{"compound": "clean (100) surface of TiN", "system": "F atom (bonded to Si, and to Ti of the surface; one of 2 alike) of intact adsorbed SiF2, coverage = 0.86/nm2", "method": "r²SCAN+rVV10", "bonded F–Si distance [Å]": 1.72, "interatomic distance of the F-Ti bond (adsorbate to substrate) [Å]": 2.19, "Δz above the uppermost heavy atom of the adsorbate-free surface [Å]": 2.0}